DFT results

## CrNi3 in P4/mmm
r2SCAN results
calculated band-gap energy: 0.0 eV

## K2FeRuO6 in Fm-3m, periodic 1/1 multilayer
LDA (VWN) results
N(E) within ~0.4 eV of EF: 0.516 states/eV per atom
spin polarization near the Fermi level: 12.56 %
highest spin moment of any atom: 3.318 Bohr magnetons

## YSF (yttrium sulfide fluoride) in C2/m
TPSSh results
calculated band-gap energy: 3.7 eV

## CoNiFe2 in Imm2
LDA (VWN) results
N(E) within ~0.4 eV of EF: 1.479 states/eV per atom
spin polarization near the Fermi level: 6.20 %
highest spin moment of any atom: 1.958 Bohr magnetons

## ordered Sr0.5Ca0.5AgAs in P-3m1
TASK results
CBM effective mass: 0.06 m0

## MgSiAsP in P-4, periodic 2/2 multilayer
r2SCAN results
CBM effective mass: 0.36 m0

## SrMg2Au in Cmcm
r2SCAN results
cell length a: 4.421 Å
b-axis lattice constant: 11.39 Å
lattice parameter c: 8.319 Å
density: 5.285 g/cm^3
avg. NN distance rNN: 2.916 Å
mean nearest-neighbour (NN) distance of gold for a coordination number of 9: 2.979 Å

## Zr4CuZnGa2 in R-3m
r2SCAN results
cell length a: 4.694 Å
lattice parameter c: 23.02 Å
density: 7.184 g/cm^3
avg. NN distance rNN: 2.854 Å
mean nearest-neighbour (NN) distance of zirconium for a coordination number of 8: 2.875 Å

## PtIn2 in Fm-3m
HSE12s results
N(E) within ~0.4 eV of EF: 0.328 states/eV per atom
polycrystalline shear modulus in the Voigt-Reuss-Hill approximation: 33.18 GPa
modulus of elasticity (Hill average): 90.22 GPa
C11: 147.5 GPa
C12: 86.66 GPa
C44: 35.16 GPa

## CrFePt6 in P4/mmm, periodic 1/1 multilayer
WC results
calculated band-gap energy: 0.0 eV

## ordered CaMg2Se1.5S1.5 in P2/c, periodic 2/2 multilayer
SCAN results
remark: doubtful
CBM effective mass: 0.47 m0

## CrRu3Zn2 in P4/mmm
MACE-MPA-0 (machine-learned potential) results
average volume per atom: 13 Å3/atom